Simulation summary

Within rSCAN, Br3Cl4Cs4Ge2I [#38] (remark: doubtful) is found to have an imaginary refractive index (193 nm) of 0.638.
LiO2Sb [#129] was studied in rev-vdW-DF2, where its imaginary refractive index (193 nm) equals 1.280.
Cs4Cu2PBi [Amm2] was studied in PBEsol, where its imaginary refractive index (193 nm) equals 1.072.
Br8CdCu4Hg [#38] was studied in PBEsol, where its imaginary refractive index (193 nm) equals 0.667.